1. scandium iron cobalt silicide Sc₄FeCoSi₄ (Cm, no. 8): r²SCAN mean atomic volume 16 A^3/atom
2. NaAlS2 (C2/c): r2SCAN+rVV10 mean atomic volume 21 A^3/atom
3. aluminum titanium oxide Al₂TiO₅ (Amm2, no. 38): r2SCAN+rVV10 mean atomic volume 10 A^3/atom
4. thorium osmium silicide ThOs₂Si₂ (I4/mmm, no. 139), non-spin-polarized: r²SCAN mean atomic volume 17 A^3/atom